Relaxed structures from a DFT study of Ge on Si's site at the Si core of the basal 30° Shockley partial in SiC (P63mc)

They can include metastable forms and reference structures, such as a clean host or a free molecule. Learned potentials proposed many of the starting structures, and made any amorphous part.

The defect in the perfect supercell (C448GeSi447, charge -2), relaxed in r2SCAN:
896
Lattice="18.6574 -20.1532 -1.5388 18.6574 20.1532 1.5388 0 0 12.3107" pbc="T T T"
Si 17.765 -17.618 0.006
C 17.764 -15.728 0.001
Si 15.988 -15.111 -0.002
Si 21.324 -15.111 -0.002
C 15.991 -13.223 0
C 21.324 -13.223 0.001
Si 14.214 -12.594 0
Si 19.547 -12.593 0
Si 24.877 -12.596 0
C 14.217 -10.7 0.003
C 19.548 -10.699 0.003
C 24.879 -10.701 0.003
Si 10.663 -10.077 0.002
Si 15.994 -10.076 0.003
Si 21.325 -10.076 0.003
Si 26.655 -10.077 0.002
C 10.662 -8.189 0
C 15.993 -8.188 0
C 21.324 -8.188 0
C 26.654 -8.189 0
Si 7.109 -7.559 -0.001
Si 12.439 -7.558 0
Si 17.769 -7.557 0
Si 23.1 -7.558 -0.001
Si 28.43 -7.559 0
C 7.107 -5.664 -0.004
C 12.437 -5.663 -0.004
C 17.768 -5.663 -0.004
C 23.098 -5.663 -0.004
C 28.428 -5.664 -0.004
Si 5.331 -5.041 -0.003
Si 10.661 -5.04 -0.003
Si 15.991 -5.039 -0.003
Si 21.321 -5.039 -0.003
Si 26.652 -5.039 -0.003
Si 31.982 -5.041 -0.003
C 5.332 -3.152 -0.001
C 10.662 -3.151 -0.001
C 15.992 -3.15 -0.001
C 21.323 -3.15 -0.001
C 26.653 -3.151 -0.001
C 31.982 -3.152 0
Si 3.555 -2.523 0
Si 8.886 -2.52 0
Si 14.216 -2.519 0
Si 19.546 -2.519 0
Si 24.876 -2.519 0
Si 30.206 -2.52 0
C 3.556 -0.627 0.003
C 8.888 -0.625 0.003
C 14.218 -0.625 0.003
C 19.548 -0.625 0.003
C 24.878 -0.625 0.003
C 30.206 -0.626 0.003
C 35.476 -0.647 0.003
Ge 0.002 0.005 0.003
Si 5.334 -0.001 0.002
Si 10.664 -0.001 0.002
Si 15.994 -0.001 0.002
Si 21.324 -0.001 0.002
Si 26.654 -0.001 0.002
Si 31.982 -0.001 0.002
C 18.658 -18.265 1.538
Si 20.435 -17.633 1.538
C 15.101 -15.739 1.536
C 20.432 -15.738 1.535
Si 18.656 -15.11 1.538
C 13.326 -13.227 1.538
C 18.658 -13.223 1.539
C 23.989 -13.227 1.539
Si 16.881 -12.594 1.539
Si 22.212 -12.594 1.54
C 11.552 -10.701 1.542
C 16.883 -10.7 1.542
C 22.214 -10.7 1.542
Si 13.328 -10.077 1.541
Si 18.66 -10.076 1.542
Si 23.99 -10.076 1.541
C 7.997 -8.189 1.539
C 13.328 -8.188 1.539
C 18.658 -8.188 1.539
C 23.989 -8.188 1.539
C 29.319 -8.189 1.539
Si 9.774 -7.558 1.538
Si 15.104 -7.557 1.538
Si 20.435 -7.557 1.538
Si 25.765 -7.558 1.538
C 9.772 -5.664 1.535
C 15.102 -5.663 1.535
C 20.433 -5.663 1.535
C 25.763 -5.663 1.535
C 31.093 -5.664 1.535
Si 7.996 -5.04 1.536
Si 13.326 -5.039 1.536
Si 18.656 -5.039 1.536
Si 23.987 -5.039 1.536
Si 29.317 -5.04 1.536
C 7.997 -3.151 1.538
C 13.327 -3.151 1.538
C 18.658 -3.15 1.538
C 23.988 -3.151 1.538
C 29.318 -3.151 1.539
Si 6.221 -2.52 1.539
Si 11.551 -2.52 1.539
Si 16.881 -2.519 1.539
Si 22.211 -2.519 1.539
Si 27.541 -2.52 1.539
Si 32.87 -2.521 1.541
C 6.223 -0.626 1.542
C 11.553 -0.625 1.542
C 16.883 -0.625 1.542
C 22.213 -0.625 1.542
C 27.542 -0.625 1.542
C 32.864 -0.626 1.546
Si 8 -0.001 1.541
Si 13.329 -0.001 1.541
Si 18.659 -0.001 1.541
Si 23.989 -0.001 1.541
Si 29.318 -0.001 1.542
Si 34.636 -0.002 1.547
C 2.667 1.888 1.539
C 7.998 1.887 1.539
C 13.328 1.887 1.539
C 18.658 1.888 1.539
C 23.988 1.888 1.539
C 29.319 1.888 1.539
C 34.65 1.888 1.539
Si 4.444 2.519 1.539
Si 9.774 2.518 1.538
Si 15.104 2.518 1.538
Si 20.435 2.518 1.538
Si 25.765 2.518 1.538
Si 31.095 2.518 1.538
C 4.442 4.414 1.536
C 9.772 4.413 1.535
C 15.102 4.413 1.535
C 20.433 4.413 1.535
C 25.763 4.413 1.535
C 31.094 4.413 1.535
Si 7.995 5.037 1.536
Si 13.326 5.037 1.536
Si 18.656 5.037 1.536
Si 23.987 5.037 1.536
Si 29.317 5.037 1.536
C 7.996 6.926 1.538
C 13.327 6.925 1.538
C 18.657 6.925 1.538
C 23.988 6.925 1.538
C 29.319 6.926 1.538
Si 11.55 7.557 1.539
Si 16.881 7.556 1.539
Si 22.212 7.557 1.539
Si 27.542 7.557 1.539
C 11.552 9.451 1.542
C 16.883 9.451 1.542
C 22.214 9.451 1.542
C 27.544 9.451 1.542
Si 13.328 10.075 1.541
Si 18.659 10.075 1.541
Si 23.99 10.075 1.541
C 13.327 11.963 1.539
C 18.658 11.963 1.539
C 23.99 11.963 1.539
Si 15.103 12.593 1.538
Si 20.434 12.594 1.538
C 15.101 14.488 1.535
C 20.433 14.489 1.535
Si 18.656 15.116 1.536
C 18.657 17.01 1.538
Si 16.869 17.622 1.539
C 0.923 -0.647 1.596
Si 2.68 -0.002 1.55
Si 17.769 -17.634 3.077
C 17.767 -15.739 3.074
Si 15.99 -15.115 3.075
Si 21.322 -15.115 3.074
C 15.992 -13.226 3.077
C 21.323 -13.226 3.077
Si 14.215 -12.595 3.078
Si 19.547 -12.594 3.078
Si 24.877 -12.596 3.078
C 14.217 -10.701 3.08
C 19.549 -10.7 3.081
C 24.879 -10.701 3.081
Si 10.663 -10.077 3.08
Si 15.994 -10.076 3.08
Si 21.325 -10.076 3.08
Si 26.655 -10.077 3.08
C 10.662 -8.189 3.078
C 15.993 -8.188 3.078
C 21.324 -8.188 3.078
C 26.654 -8.189 3.078
Si 7.109 -7.559 3.077
Si 12.439 -7.558 3.077
Si 17.769 -7.557 3.077
Si 23.1 -7.558 3.077
Si 28.43 -7.559 3.077
C 7.107 -5.664 3.074
C 12.437 -5.663 3.074
C 17.768 -5.663 3.074
C 23.098 -5.663 3.074
C 28.428 -5.664 3.074
Si 5.331 -5.041 3.074
Si 10.661 -5.04 3.075
Si 15.991 -5.039 3.075
Si 21.321 -5.039 3.074
Si 26.651 -5.039 3.075
Si 31.982 -5.041 3.075
C 5.333 -3.152 3.078
C 10.662 -3.151 3.077
C 15.992 -3.15 3.077
C 21.323 -3.15 3.077
C 26.653 -3.151 3.077
C 31.982 -3.152 3.078
Si 3.558 -2.521 3.079
Si 8.886 -2.52 3.078
Si 14.216 -2.519 3.078
Si 19.546 -2.519 3.078
Si 24.876 -2.519 3.078
Si 30.205 -2.52 3.078
C 3.567 -0.626 3.086
C 8.888 -0.625 3.08
C 14.218 -0.625 3.08
C 19.548 -0.625 3.08
C 24.878 -0.625 3.08
C 30.205 -0.626 3.082
C 35.54 -0.627 3.08
Si 0.004 -0.002 3.094
Si 5.339 -0.001 3.083
Si 10.665 -0.001 3.08
Si 15.994 -0.001 3.08
Si 21.324 -0.001 3.08
Si 26.654 -0.001 3.08
Si 31.98 -0.001 3.083
C 5.333 1.888 3.078
C 10.663 1.887 3.078
C 15.993 1.888 3.078
C 21.323 1.888 3.078
C 26.653 1.888 3.078
C 31.983 1.888 3.078
Si 7.109 2.519 3.077
Si 12.439 2.518 3.077
Si 17.77 2.518 3.077
Si 23.1 2.518 3.077
Si 28.43 2.518 3.077
Si 33.76 2.519 3.078
C 7.107 4.413 3.074
C 12.437 4.413 3.074
C 17.767 4.413 3.074
C 23.098 4.413 3.074
C 28.428 4.413 3.074
Si 5.33 5.038 3.075
Si 10.661 5.037 3.075
Si 15.991 5.037 3.075
Si 21.321 5.037 3.074
Si 26.652 5.037 3.074
Si 31.982 5.038 3.075
C 10.662 6.926 3.077
C 15.992 6.925 3.077
C 21.323 6.925 3.077
C 26.653 6.926 3.077
Si 8.885 7.557 3.078
Si 14.216 7.556 3.078
Si 19.546 7.556 3.078
Si 24.877 7.557 3.078
Si 30.207 7.557 3.078
C 8.887 9.451 3.08
C 14.217 9.451 3.08
C 19.548 9.451 3.08
C 24.879 9.451 3.08
Si 10.663 10.075 3.08
Si 15.994 10.075 3.08
Si 21.325 10.075 3.08
Si 26.655 10.075 3.08
C 15.993 11.963 3.078
C 21.324 11.963 3.078
Si 12.438 12.594 3.077
Si 17.769 12.594 3.077
Si 23.101 12.593 3.077
C 17.767 14.489 3.074
C 23.1 14.487 3.074
Si 15.989 15.109 3.076
Si 21.324 15.11 3.075
C 15.988 16.995 3.08
C 21.328 16.996 3.078
Si 19.552 17.622 3.087
C 18.658 -18.265 4.617
Si 20.435 -17.635 4.616
C 15.102 -15.74 4.613
C 20.433 -15.739 4.613
Si 18.656 -15.115 4.613
C 13.327 -13.227 4.616
C 18.658 -13.226 4.616
C 23.989 -13.227 4.616
Si 16.881 -12.595 4.617
Si 22.212 -12.595 4.616
C 11.552 -10.702 4.619
C 16.883 -10.701 4.619
C 22.214 -10.701 4.619
Si 13.329 -10.077 4.619
Si 18.66 -10.076 4.619
Si 23.99 -10.077 4.619
C 7.997 -8.189 4.617
C 13.328 -8.189 4.617
C 18.658 -8.188 4.617
C 23.989 -8.188 4.617
C 29.319 -8.19 4.617
Si 9.774 -7.558 4.616
Si 15.104 -7.558 4.616
Si 20.435 -7.557 4.616
Si 25.765 -7.558 4.616
C 9.772 -5.664 4.613
C 15.102 -5.663 4.613
C 20.433 -5.663 4.613
C 25.763 -5.664 4.613
C 31.093 -5.665 4.613
Si 7.996 -5.04 4.613
Si 13.326 -5.039 4.613
Si 18.656 -5.039 4.613
Si 23.986 -5.039 4.613
Si 29.316 -5.04 4.614
C 7.998 -3.151 4.616
C 13.328 -3.151 4.616
C 18.658 -3.15 4.616
C 23.988 -3.151 4.616
C 29.317 -3.151 4.616
Si 6.222 -2.52 4.617
Si 11.551 -2.52 4.617
Si 16.881 -2.519 4.617
Si 22.211 -2.519 4.616
Si 27.541 -2.52 4.617
Si 32.872 -2.521 4.617
C 0.892 -0.626 4.627
C 6.226 -0.626 4.621
C 11.553 -0.625 4.619
C 16.883 -0.625 4.619
C 22.213 -0.625 4.619
C 27.542 -0.625 4.62
C 32.873 -0.626 4.619
Si 2.67 -0.001 4.62
Si 8.001 -0.001 4.62
Si 13.33 -0.001 4.619
Si 18.659 -0.001 4.619
Si 23.989 -0.001 4.619
Si 29.318 -0.001 4.62
Si 34.65 -0.002 4.619
C 2.667 1.888 4.617
C 7.998 1.888 4.617
C 13.328 1.887 4.617
C 18.658 1.888 4.617
C 23.988 1.888 4.617
C 29.318 1.888 4.617
C 34.65 1.888 4.617
Si 4.444 2.518 4.616
Si 9.774 2.518 4.616
Si 15.104 2.518 4.616
Si 20.435 2.518 4.616
Si 25.765 2.518 4.616
Si 31.095 2.519 4.616
C 4.441 4.413 4.613
C 9.772 4.413 4.613
C 15.102 4.413 4.613
C 20.433 4.413 4.613
C 25.763 4.413 4.613
C 31.093 4.413 4.613
Si 7.995 5.037 4.614
Si 13.326 5.037 4.613
Si 18.656 5.037 4.613
Si 23.987 5.037 4.613
Si 29.317 5.037 4.614
C 7.997 6.926 4.616
C 13.327 6.925 4.616
C 18.658 6.925 4.616
C 23.988 6.925 4.616
C 29.319 6.926 4.616
Si 11.55 7.557 4.617
Si 16.881 7.556 4.617
Si 22.212 7.557 4.616
Si 27.542 7.557 4.617
C 11.552 9.451 4.619
C 16.883 9.45 4.619
C 22.214 9.451 4.619
C 27.544 9.451 4.619
Si 13.328 10.075 4.619
Si 18.659 10.075 4.619
Si 23.99 10.075 4.619
C 13.327 11.963 4.617
C 18.658 11.963 4.617
C 23.989 11.963 4.617
Si 15.103 12.593 4.617
Si 20.435 12.593 4.616
C 15.1 14.487 4.614
C 20.433 14.487 4.613
Si 18.655 15.109 4.615
C 18.656 16.995 4.62
Si 16.88 17.63 4.616
Si 17.769 -17.634 6.154
C 17.767 -15.739 6.151
Si 15.99 -15.115 6.152
Si 21.322 -15.115 6.152
C 15.992 -13.226 6.155
C 21.323 -13.226 6.155
Si 14.215 -12.595 6.155
Si 19.547 -12.594 6.155
Si 24.877 -12.596 6.155
C 14.217 -10.701 6.158
C 19.549 -10.7 6.158
C 24.879 -10.701 6.158
Si 10.663 -10.077 6.158
Si 15.994 -10.076 6.158
Si 21.325 -10.076 6.157
Si 26.655 -10.077 6.158
C 10.662 -8.189 6.155
C 15.993 -8.188 6.155
C 21.324 -8.188 6.155
C 26.654 -8.189 6.155
Si 7.108 -7.559 6.155
Si 12.439 -7.558 6.155
Si 17.769 -7.557 6.155
Si 23.1 -7.558 6.155
Si 28.43 -7.559 6.155
C 7.107 -5.664 6.152
C 12.437 -5.663 6.152
C 17.768 -5.663 6.152
C 23.098 -5.663 6.152
C 28.428 -5.664 6.152
Si 5.33 -5.04 6.152
Si 10.661 -5.04 6.152
Si 15.991 -5.039 6.152
Si 21.321 -5.039 6.152
Si 26.651 -5.04 6.152
Si 31.982 -5.041 6.152
C 5.332 -3.151 6.155
C 10.663 -3.151 6.155
C 15.992 -3.15 6.155
C 21.323 -3.15 6.155
C 26.652 -3.151 6.155
C 31.983 -3.152 6.155
Si 3.556 -2.52 6.155
Si 8.887 -2.52 6.155
Si 14.216 -2.519 6.155
Si 19.546 -2.519 6.155
Si 24.876 -2.519 6.155
Si 30.206 -2.52 6.155
C 3.559 -0.626 6.158
C 8.89 -0.625 6.158
C 14.218 -0.625 6.158
C 19.548 -0.625 6.158
C 24.877 -0.625 6.158
C 30.208 -0.626 6.158
C 35.539 -0.626 6.158
Si 0.002 -0.001 6.158
Si 5.336 -0.001 6.158
Si 10.666 -0.001 6.158
Si 15.994 -0.001 6.158
Si 21.324 -0.001 6.158
Si 26.653 -0.001 6.158
Si 31.985 -0.001 6.158
C 5.332 1.887 6.155
C 10.663 1.888 6.155
C 15.993 1.888 6.155
C 21.323 1.888 6.155
C 26.653 1.888 6.155
C 31.984 1.888 6.155
Si 7.109 2.518 6.155
Si 12.44 2.518 6.155
Si 17.77 2.518 6.155
Si 23.1 2.518 6.155
Si 28.43 2.519 6.155
Si 33.761 2.518 6.155
C 7.106 4.413 6.152
C 12.437 4.413 6.152
C 17.768 4.413 6.152
C 23.098 4.413 6.152
C 28.428 4.413 6.152
Si 5.33 5.037 6.152
Si 10.661 5.037 6.152
Si 15.991 5.037 6.152
Si 21.321 5.037 6.152
Si 26.652 5.037 6.152
Si 31.982 5.038 6.152
C 10.662 6.926 6.155
C 15.992 6.925 6.155
C 21.323 6.925 6.155
C 26.653 6.926 6.155
Si 8.885 7.557 6.155
Si 14.216 7.556 6.155
Si 19.546 7.556 6.155
Si 24.877 7.557 6.155
Si 30.207 7.557 6.155
C 8.887 9.451 6.158
C 14.217 9.45 6.158
C 19.548 9.45 6.158
C 24.879 9.451 6.158
Si 10.663 10.075 6.158
Si 15.994 10.074 6.158
Si 21.325 10.075 6.158
Si 26.655 10.075 6.158
C 15.992 11.962 6.156
C 21.324 11.963 6.155
Si 12.438 12.594 6.155
Si 17.769 12.592 6.155
Si 23.1 12.594 6.155
C 17.766 14.486 6.152
C 23.099 14.489 6.152
Si 15.99 15.112 6.152
Si 21.322 15.113 6.152
C 15.991 17.001 6.155
C 21.324 17.002 6.155
Si 19.546 17.632 6.157
C 18.658 -18.265 7.695
Si 20.435 -17.634 7.694
C 15.101 -15.739 7.69
C 20.432 -15.738 7.691
Si 18.656 -15.111 7.689
C 13.326 -13.227 7.694
C 18.658 -13.223 7.693
C 23.989 -13.227 7.693
Si 16.881 -12.594 7.694
Si 22.212 -12.594 7.693
C 11.552 -10.701 7.697
C 16.883 -10.7 7.697
C 22.214 -10.7 7.697
Si 13.328 -10.077 7.696
Si 18.66 -10.076 7.696
Si 23.99 -10.077 7.696
C 7.997 -8.189 7.694
C 13.328 -8.188 7.694
C 18.658 -8.188 7.694
C 23.989 -8.188 7.694
C 29.319 -8.19 7.694
Si 9.774 -7.558 7.694
Si 15.104 -7.558 7.694
Si 20.435 -7.557 7.694
Si 25.765 -7.558 7.694
C 9.772 -5.664 7.69
C 15.102 -5.663 7.691
C 20.433 -5.663 7.69
C 25.763 -5.663 7.691
C 31.093 -5.665 7.69
Si 7.996 -5.04 7.691
Si 13.326 -5.039 7.691
Si 18.656 -5.039 7.691
Si 23.986 -5.039 7.691
Si 29.316 -5.04 7.691
C 7.998 -3.151 7.693
C 13.328 -3.151 7.694
C 18.658 -3.15 7.694
C 23.988 -3.151 7.694
C 29.317 -3.151 7.693
Si 6.222 -2.52 7.694
Si 11.551 -2.52 7.694
Si 16.881 -2.519 7.694
Si 22.211 -2.519 7.694
Si 27.541 -2.52 7.694
Si 32.872 -2.521 7.694
C 0.892 -0.626 7.689
C 6.226 -0.626 7.695
C 11.553 -0.625 7.697
C 16.883 -0.625 7.697
C 22.213 -0.625 7.697
C 27.542 -0.625 7.696
C 32.873 -0.626 7.697
Si 2.67 -0.002 7.695
Si 8.001 -0.001 7.696
Si 13.33 -0.001 7.697
Si 18.659 -0.001 7.697
Si 23.989 -0.001 7.696
Si 29.318 -0.001 7.696
Si 34.65 -0.002 7.696
C 2.667 1.887 7.694
C 7.998 1.888 7.694
C 13.328 1.887 7.694
C 18.658 1.888 7.694
C 23.988 1.888 7.694
C 29.318 1.888 7.694
C 34.65 1.888 7.694
Si 4.443 2.518 7.694
Si 9.774 2.518 7.694
Si 15.104 2.518 7.694
Si 20.435 2.518 7.694
Si 25.765 2.518 7.694
Si 31.095 2.519 7.693
C 4.441 4.413 7.691
C 9.772 4.413 7.69
C 15.102 4.413 7.691
C 20.433 4.413 7.69
C 25.763 4.413 7.691
C 31.093 4.413 7.69
Si 7.995 5.037 7.691
Si 13.326 5.037 7.691
Si 18.656 5.037 7.691
Si 23.987 5.037 7.691
Si 29.317 5.037 7.691
C 7.997 6.926 7.694
C 13.327 6.925 7.694
C 18.658 6.925 7.694
C 23.988 6.925 7.693
C 29.319 6.926 7.694
Si 11.55 7.557 7.694
Si 16.881 7.556 7.694
Si 22.212 7.557 7.694
Si 27.542 7.557 7.694
C 11.552 9.451 7.697
C 16.883 9.45 7.697
C 22.214 9.451 7.697
C 27.544 9.451 7.697
Si 13.329 10.075 7.697
Si 18.66 10.074 7.697
Si 23.99 10.075 7.697
C 13.327 11.963 7.694
C 18.658 11.962 7.694
C 23.989 11.964 7.694
Si 15.103 12.593 7.694
Si 20.435 12.594 7.694
C 15.101 14.488 7.691
C 20.433 14.489 7.69
Si 18.655 15.111 7.691
C 18.657 17 7.694
Si 16.88 17.632 7.694
Si 17.765 -17.618 9.226
C 17.765 -15.728 9.225
Si 15.988 -15.111 9.229
Si 21.324 -15.111 9.229
C 15.991 -13.223 9.232
C 21.324 -13.223 9.231
Si 14.214 -12.594 9.233
Si 19.547 -12.593 9.233
Si 24.877 -12.596 9.233
C 14.217 -10.7 9.236
C 19.548 -10.699 9.236
C 24.879 -10.701 9.236
Si 10.663 -10.077 9.235
Si 15.994 -10.076 9.235
Si 21.325 -10.076 9.235
Si 26.655 -10.077 9.235
C 10.662 -8.189 9.233
C 15.993 -8.188 9.233
C 21.324 -8.188 9.233
C 26.654 -8.189 9.233
Si 7.109 -7.559 9.232
Si 12.439 -7.558 9.232
Si 17.769 -7.557 9.232
Si 23.1 -7.558 9.232
Si 28.43 -7.559 9.233
C 7.107 -5.664 9.229
C 12.437 -5.663 9.229
C 17.768 -5.663 9.229
C 23.098 -5.663 9.229
C 28.428 -5.664 9.229
Si 5.331 -5.041 9.23
Si 10.661 -5.04 9.23
Si 15.991 -5.039 9.23
Si 21.321 -5.039 9.23
Si 26.651 -5.039 9.23
Si 31.982 -5.041 9.229
C 5.333 -3.152 9.232
C 10.662 -3.151 9.232
C 15.992 -3.15 9.232
C 21.323 -3.15 9.232
C 26.653 -3.151 9.232
C 31.982 -3.152 9.231
Si 3.558 -2.521 9.232
Si 8.886 -2.52 9.233
Si 14.216 -2.519 9.233
Si 19.546 -2.519 9.233
Si 24.876 -2.519 9.233
Si 30.205 -2.52 9.232
C 3.567 -0.626 9.23
C 8.888 -0.625 9.236
C 14.218 -0.625 9.236
C 19.548 -0.625 9.236
C 24.878 -0.625 9.236
C 30.205 -0.626 9.234
C 35.54 -0.627 9.237
Si 0.004 -0.002 9.222
Si 5.339 -0.001 9.233
Si 10.665 -0.001 9.236
Si 15.994 -0.001 9.235
Si 21.324 -0.001 9.235
Si 26.654 -0.001 9.235
Si 31.98 -0.001 9.232
C 5.333 1.888 9.233
C 10.663 1.887 9.233
C 15.993 1.887 9.233
C 21.323 1.888 9.233
C 26.653 1.888 9.233
C 31.983 1.888 9.232
Si 7.109 2.519 9.232
Si 12.439 2.518 9.233
Si 17.77 2.518 9.232
Si 23.1 2.518 9.232
Si 28.43 2.518 9.232
Si 33.76 2.519 9.232
C 7.107 4.413 9.229
C 12.437 4.413 9.229
C 17.768 4.413 9.229
C 23.098 4.413 9.229
C 28.428 4.413 9.229
Si 5.33 5.038 9.229
Si 10.661 5.037 9.23
Si 15.991 5.037 9.23
Si 21.321 5.037 9.23
Si 26.652 5.037 9.23
Si 31.982 5.038 9.23
C 10.662 6.926 9.233
C 15.992 6.925 9.232
C 21.323 6.925 9.232
C 26.653 6.926 9.232
Si 8.885 7.557 9.233
Si 14.216 7.556 9.233
Si 19.546 7.556 9.233
Si 24.877 7.557 9.233
Si 30.207 7.557 9.233
C 8.887 9.451 9.236
C 14.217 9.45 9.236
C 19.548 9.45 9.236
C 24.879 9.451 9.236
Si 10.663 10.075 9.235
Si 15.994 10.074 9.235
Si 21.325 10.075 9.235
Si 26.655 10.075 9.235
C 15.992 11.962 9.233
C 21.324 11.963 9.233
Si 12.438 12.594 9.232
Si 17.769 12.592 9.232
Si 23.1 12.594 9.232
C 17.766 14.486 9.228
C 23.099 14.489 9.229
Si 15.99 15.112 9.229
Si 21.322 15.113 9.23
C 15.991 17.001 9.232
C 21.324 17.002 9.232
Si 19.546 17.632 9.231
C 0.923 -0.647 10.721
C 18.658 -18.193 10.772
Si 20.442 -17.618 10.771
C 15.102 -15.738 10.768
C 20.438 -15.728 10.768
Si 18.656 -15.112 10.769
C 13.326 -13.226 10.771
C 18.657 -13.224 10.771
C 23.988 -13.227 10.771
Si 16.88 -12.593 10.772
Si 22.212 -12.594 10.772
C 11.552 -10.701 10.775
C 16.883 -10.699 10.775
C 22.214 -10.7 10.775
Si 13.328 -10.076 10.774
Si 18.659 -10.075 10.774
Si 23.99 -10.077 10.774
C 7.997 -8.189 10.772
C 13.327 -8.188 10.772
C 18.658 -8.188 10.772
C 23.989 -8.188 10.772
C 29.319 -8.189 10.772
Si 9.774 -7.558 10.771
Si 15.104 -7.557 10.771
Si 20.435 -7.557 10.771
Si 25.765 -7.558 10.771
C 9.772 -5.664 10.768
C 15.102 -5.663 10.768
C 20.433 -5.663 10.768
C 25.763 -5.663 10.768
C 31.093 -5.664 10.768
Si 7.996 -5.04 10.769
Si 13.326 -5.039 10.769
Si 18.656 -5.039 10.769
Si 23.987 -5.039 10.769
Si 29.317 -5.04 10.769
C 7.997 -3.151 10.771
C 13.327 -3.151 10.771
C 18.658 -3.15 10.771
C 23.988 -3.151 10.771
C 29.318 -3.151 10.771
Si 6.221 -2.52 10.772
Si 11.551 -2.52 10.772
Si 16.881 -2.519 10.772
Si 22.211 -2.519 10.772
Si 27.541 -2.52 10.772
Si 32.869 -2.521 10.77
C 6.223 -0.626 10.775
C 11.553 -0.625 10.775
C 16.883 -0.625 10.775
C 22.213 -0.625 10.775
C 27.542 -0.625 10.774
C 32.864 -0.626 10.77
Si 2.68 -0.002 10.765
Si 8 -0.001 10.774
Si 13.329 -0.001 10.774
Si 18.659 -0.001 10.774
Si 23.989 -0.001 10.774
Si 29.318 -0.001 10.774
Si 34.636 -0.002 10.768
C 2.667 1.888 10.772
C 7.998 1.887 10.772
C 13.328 1.887 10.772
C 18.658 1.888 10.772
C 23.988 1.888 10.772
C 29.319 1.888 10.772
C 34.65 1.888 10.772
Si 4.444 2.519 10.771
Si 9.774 2.518 10.771
Si 15.104 2.518 10.771
Si 20.435 2.518 10.771
Si 25.765 2.518 10.771
Si 31.095 2.518 10.771
C 4.442 4.414 10.768
C 9.772 4.413 10.768
C 15.102 4.413 10.768
C 20.433 4.413 10.768
C 25.763 4.413 10.768
C 31.094 4.413 10.768
Si 7.995 5.037 10.769
Si 13.326 5.037 10.769
Si 18.656 5.037 10.769
Si 23.987 5.037 10.769
Si 29.317 5.037 10.769
C 7.996 6.926 10.771
C 13.327 6.925 10.771
C 18.658 6.925 10.771
C 23.988 6.925 10.771
C 29.319 6.926 10.771
Si 11.55 7.557 10.772
Si 16.881 7.556 10.772
Si 22.212 7.557 10.772
Si 27.542 7.557 10.772
C 11.552 9.451 10.775
C 16.883 9.45 10.775
C 22.214 9.451 10.774
C 27.544 9.451 10.775
Si 13.328 10.075 10.774
Si 18.659 10.075 10.774
Si 23.99 10.075 10.774
C 13.327 11.963 10.772
C 18.658 11.963 10.772
C 23.989 11.963 10.772
Si 15.103 12.593 10.771
Si 20.435 12.593 10.771
C 15.1 14.487 10.767
C 20.433 14.488 10.768
Si 18.655 15.109 10.767
C 18.656 16.995 10.767
Si 16.88 17.63 10.772
C 5.332 1.888 12.311
C 10.663 1.887 12.311
C 15.993 1.887 12.311
C 21.323 1.888 12.311
C 26.654 1.888 12.311
C 31.984 1.888 12.311
Si 7.109 2.518 12.31
Si 12.439 2.518 12.31
Si 17.77 2.518 12.31
Si 23.1 2.518 12.31
Si 28.43 2.518 12.31
Si 33.761 2.52 12.31
C 7.106 4.413 12.307
C 12.437 4.413 12.307
C 17.767 4.413 12.307
C 23.098 4.413 12.307
C 28.428 4.413 12.307
Si 5.33 5.038 12.307
Si 10.661 5.037 12.308
Si 15.991 5.037 12.307
Si 21.321 5.037 12.307
Si 26.652 5.037 12.307
Si 31.982 5.038 12.308
C 10.662 6.926 12.31
C 15.992 6.925 12.31
C 21.323 6.925 12.31
C 26.654 6.926 12.31
Si 8.885 7.557 12.311
Si 14.216 7.556 12.311
Si 19.546 7.556 12.311
Si 24.877 7.557 12.31
Si 30.207 7.557 12.311
C 8.887 9.451 12.313
C 14.217 9.451 12.313
C 19.548 9.451 12.313
C 24.879 9.451 12.313
Si 10.663 10.075 12.313
Si 15.994 10.075 12.313
Si 21.325 10.075 12.313
Si 26.655 10.075 12.313
C 15.993 11.963 12.311
C 21.324 11.963 12.311
Si 12.438 12.594 12.31
Si 17.769 12.594 12.31
Si 23.101 12.593 12.31
C 17.767 14.489 12.307
C 23.1 14.487 12.307
Si 15.989 15.11 12.306
Si 21.324 15.11 12.307
C 15.988 16.996 12.307
C 21.328 16.996 12.309
Si 19.552 17.623 12.301
